DFT results

Cu with native oxide, represented by Cu2O(100) bearing 5.6 bridging OH/nm², compared to SiOCH-like methylated a-SiO2 bearing 2.8 Si-CH3/nm² and 1.4 OH/nm², initial uptake of bis(ethylcyclopentadienyl)ruthenium after the inhibitor acetylacetone (enol) (100 Pa; a layer with a one-molecule gap in each cell wherever it stays), precursor at 10 Pa | transition-state theory on HSE06-D3(BJ)//r²SCAN+rVV10 (no better than guessing on published processes) (remark: r2SCAN+rVV10 missed its lab check on sticking probabilities; first steps on ideal surfaces, not a film's selectivity; one patch of a glass that a learned potential made; the limits are for a further step that takes 1 s or no time; the slab may have a lower form; this approach missed its lab check on selectivity; uptake on SiOCH may be too high; uptake on oxidised Cu may be too low) | lower bound of log10 of the oxidized-Cu-to-SiOCH uptake-rate ratio at 150 °C 8.2 | log10 of the oxidized-Cu/SiOCH uptake rate ratio, upper limit, at 150 °C 11.5